Computed values

Crystal, Space group, System, Functional, Remark, Result
ordered In0.25Ga0.5Al0.25Sb, "Pmm2, #25", -2.4% biaxial strain in the (001) plane, PBEsol, doubtful: the gap is so narrow that the bands may be inverted, average electron effective mass 0.02 m0
Li2CaSi2O6, "R-3, #148", -, PBE, -, ΔH_f -2.5 eV atom⁻¹
YSc4N5, "I4/m, #87", -2% biaxial strain in the (110) plane, HSE06, -, calculated band gap E_g 0.8 eV
Hf4CN3, "C2/m, #12", started as C2/m (form 1), r²SCAN, -, min. NN distance for Hf 2.221 Å
ordered HfS1.5Te0.5, "P3m1, #156", -, PBEsol, doubtful: it includes the strain energy of another functional's geometry, ΔH_f -1.2 eV atom⁻¹
Fe2CS, "Pmc2_1, #26", -, PBEsol, -, density of states N(E) averaged over approximately E_F ± 0.2 eV 0.501 states/eV per atom; spin polarisation near the Fermi level -4.60 %; maximum atom-resolved spin moment 0.368 Bohr magnetons
Fe3Ni3C2, "C2, #5", "-4.5% uniaxial strain along [001], other dimensions held", PBEsol, -, mean nearest-neighbour (NN) spacing 1.856 Å; shortest Fe–neighbor distance in the first coordination shell 1.854 Å; longest center-to-vertex distance in the Fe coordination polyhedron 1.863 Å
MoSSe, "P-6m2, #187", -2.4% uniaxial strain along [1-100], LDA, -, min. optical phonon freq. at Γ (imag. as negative) 32.14 1/cm
ScLaSi2O7, "C2, #5", -, LDA, -, average electron effective mass 2.00 m0
CuWO4, "P-1, #2", +1% uniaxial strain along [010], PBE, doubtful, magnetic moment per atom 0.2 μ_B/atom
Cd3S2Se, "P3m1, #156", -, PET-MAD-S 1.6 (machine-learned potential), -, ΔH_f -0.8 eV atom⁻¹
NbWCr2N2, "P4mm, #99", -, PBEsol, -, density of states N(E) averaged over approximately E_F ± 0.2 eV 0.404 states/eV per atom
ZrSi2O6, C222, -, r²SCAN, -, mean atomic volume 17 Å3/atom
KLuTi2O6, Amm2, -, MACE-MPA-0 (machine-learned potential), -, ΔH_f -3.1 eV atom⁻¹
K4CdP2, "R-3m, #166", -, MS2, -, directionally averaged hole effective mass (harmonic mean) 2.425 m0
ordered NaLiS0.5Se0.5, "R3m, #160", -, SevenNet-0 (machine-learned potential), -, mean atomic volume 22 Å3/atom